Computed values

Sn₈Cu₃Au₅ in #164, bismuth-for-tin substitution (site 4 of 4), 1 out of 24 by DFT (r2SCAN) -> a 4.293 Å, c-axis lattice parameter 21.42 Å, average nearest-neighbor distance at the 6-coordinate dopant site 2.882 Å, lattice volume change on a per-atom basis 0.567 %
Bi₄Sc₅Te in #87 by DFT (r2SCAN) -> a 9.461 Å, c-axis lattice parameter 5.990 Å, density 7.361 g/cm³, average nearest-neighbour interatomic distance 2.979 Å, min. internuclear distance 2.977 Å
AgCu6In in P-6m2 by DFT (r2SCAN) -> a 5.362 Å, c-axis lattice parameter 4.299 Å
MgNiSi in Pnma, Co substituting for Ni, 1 in 8 by DFT (r2SCAN) -> a 6.360 Å, lattice parameter b 3.948 Å, c-axis lattice parameter 6.694 Å, average nearest-neighbor distance at the 4-coordinate dopant site 2.291 Å, lattice volume change on a per-atom basis -0.376 %
TiZrF₆ in #166 by DFT-PBEsol -> a 5.742 Å, c-axis lattice parameter 14.06 Å
Pt₂La₇Te₂ in #44, potassium-for-lanthanum substitution (3-fold site), 1 out of 21 by DFT (r2SCAN) -> a 4.163 Å, lattice parameter b 16.75 Å, c-axis lattice parameter 10.22 Å, average nearest-neighbor distance at the 3-coordinate dopant site 3.444 Å, lattice volume change on a per-atom basis 0.830 %
HfY₂MgO₆ in #14 by DFT (r2SCAN) -> a 5.396 Å, lattice parameter b 5.675 Å, c-axis lattice parameter 9.490 Å
SnSiGe₂ in #8 by hybrid DFT (HSE06) -> a 4.117 Å, lattice parameter b 7.155 Å, c-axis lattice parameter 13.65 Å
Ca2Zn4Ga3Al in P-4m2, Li substituting for Zn (site 2 of 3), 1 in 16 by DFT-PBEsol -> a 4.086 Å, c-axis lattice parameter 11.06 Å, average nearest-neighbor distance at the 4-coordinate dopant site 2.559 Å, lattice volume change on a per-atom basis 0.407 %
Ir₂Si in #225, lead-for-silicon substitution, 1 out of 8 by DFT (r2SCAN) -> a 5.688 Å, average nearest-neighbor distance at the 8-coordinate dopant site 2.630 Å, lattice volume change on a per-atom basis 4.272 %
AgCuAl2Se4 in I-42m, Zn substituting for Al, 10% Zn by DFT (r2SCAN) -> a 5.602 Å, c-axis lattice parameter 11.75 Å, average nearest-neighbor distance at the 4-coordinate dopant site 2.466 Å, lattice volume change on a per-atom basis 0.075 %
Nb2Fe3Co in R-3m, Ga substituting for Co, 1 in 4 by DFT (r2SCAN) -> a 4.877 Å, c-axis lattice parameter 11.95 Å, average nearest-neighbor distance at the 6-coordinate dopant site 2.487 Å, lattice volume change on a per-atom basis 0.289 %
Cs2SrCdAs2 in P-4m2, Ge substituting for As, 1 in 16 by hybrid DFT (HSE06) -> a 5.020 Å, c-axis lattice parameter 8.650 Å, average nearest-neighbor distance at the 4-coordinate dopant site 3.037 Å, lattice volume change on a per-atom basis 0.431 %
1T-TiS2 in P-3m1, Zn substituting for Ti, 1 in 9 by r²SCAN+rVV10 -> a 3.417 Å, c-axis lattice parameter 5.658 Å, average nearest-neighbor distance at the 6-coordinate dopant site 2.485 Å, lattice volume change on a per-atom basis -1.030 %
ZnCd₃Te₄ in #6, bismuth-for-cadmium substitution (site 1 of 3), 1 out of 12 by DFT (r2SCAN) -> a 7.568 Å, lattice parameter b 4.526 Å, c-axis lattice parameter 7.959 Å, average nearest-neighbor distance at the 4-coordinate dopant site 3.070 Å, lattice volume change on a per-atom basis 1.743 %
AlB2-type VB2 in P6/mmm by DFT-PBEsol -> a 2.983 Å, c-axis lattice parameter 2.988 Å; vs measured: a = 2.998 Å
Rh2Sn3 in P63/mmc by DFT (r2SCAN) -> a 4.189 Å, c-axis lattice parameter 13.43 Å, density 9.145 g/cm³, average nearest-neighbour interatomic distance 2.672 Å, min. internuclear distance 2.642 Å
BaSi7P10 in P1, Te substituting for P (site 3 of 10), 1 in 20 by DFT (r2SCAN) -> a 6.235 Å, lattice parameter b 8.152 Å, c-axis lattice parameter 8.258 Å, average nearest-neighbor distance at the 3-coordinate dopant site 2.589 Å, lattice volume change on a per-atom basis 1.511 %
MnRb₂F₅ in #123, magnesium-for-manganese substitution, 1 out of 4 by DFT (r2SCAN) -> a 6.119 Å, c-axis lattice parameter 4.027 Å, average nearest-neighbor distance at the 6-coordinate dopant site 2.013 Å, lattice volume change on a per-atom basis 0.116 %
In₄ZrSc₅ in #123 by DFT (r2SCAN) -> a 3.347 Å, c-axis lattice parameter 20.21 Å
Cu₈Pd in #139 by DFT (r2SCAN) -> a 7.680 Å, c-axis lattice parameter 3.633 Å, density 9.530 g/cm³, average nearest-neighbour interatomic distance 2.512 Å, mean interatomic distance between copper and its 12 nearest neighbouring atoms 2.559 Å
SnGe4SSe4 in R3m by hybrid DFT (HSE06) -> a 3.945 Å, c-axis lattice parameter 52.89 Å, density 5.290 g/cm³, average nearest-neighbour interatomic distance 2.650 Å, min. internuclear distance 2.641 Å
Hf2V3Rh in R-3m, Sc substituting for Hf, 1 in 8 by DFT (r2SCAN) -> a 5.130 Å, c-axis lattice parameter 12.74 Å, average nearest-neighbor distance at the 16-coordinate dopant site 3.061 Å, lattice volume change on a per-atom basis 0.082 %
Ni₇Fe₂ in #189, cobalt-for-iron substitution, 1 out of 6 by DFT-PBEsol -> a 6.739 Å, c-axis lattice parameter 2.431 Å, average nearest-neighbor distance at the 11-coordinate dopant site 2.426 Å, lattice volume change on a per-atom basis -0.199 %
yttrium selenide fluoride (YSeF) in #129, oxygen-for-fluorine substitution, 1 out of 16 by DFT (r2SCAN) -> a 3.874 Å, c-axis lattice parameter 7.060 Å, average nearest-neighbor distance at the 8-coordinate dopant site 2.549 Å, lattice volume change on a per-atom basis -0.269 %
AlCoMoTi in #216, niobium-for-titanium substitution, doped with 12.5% niobium by DFT-PBEsol -> a 6.077 Å, average nearest-neighbor distance at the 8-coordinate dopant site 2.644 Å, lattice volume change on a per-atom basis 0.364 %
O1-nickel(IV) oxide in #164, indium-for-nickel substitution, 1 out of 9 by r²SCAN+D3(BJ) -> a 2.835 Å, c-axis lattice parameter 4.331 Å, average nearest-neighbor distance at the 6-coordinate dopant site 2.095 Å, lattice volume change on a per-atom basis 3.032 %
AlGa₃InSb₅ in #1 by DFT-PBEsol -> a 4.387 Å, lattice parameter b 6.198 Å, c-axis lattice parameter 11.60 Å
ZnCs₂P₂Se₆ in #2, aluminum-for-zinc substitution, 1 out of 4 by DFT (r2SCAN) -> a 7.827 Å, lattice parameter b 7.845 Å, c-axis lattice parameter 12.87 Å, average nearest-neighbor distance at the 4-coordinate dopant site 2.412 Å, lattice volume change on a per-atom basis 0.579 %
HgNaRb₂F₆ in #87 by DFT-PBEsol -> a 6.140 Å, c-axis lattice parameter 9.012 Å
PtTi₅ in #10 by DFT-PBEsol -> a 4.312 Å, lattice parameter b 3.273 Å, c-axis lattice parameter 7.104 Å, density 7.550 g/cm³, average nearest-neighbour interatomic distance 2.706 Å, mean interatomic distance between platinum and its 8 nearest neighbouring atoms 2.702 Å
Sn₂Ir in #225, palladium-for-tin substitution, 1 out of 16 by DFT (r2SCAN) -> a 6.340 Å, average nearest-neighbor distance at the 4-coordinate dopant site 2.784 Å, lattice volume change on a per-atom basis -1.004 %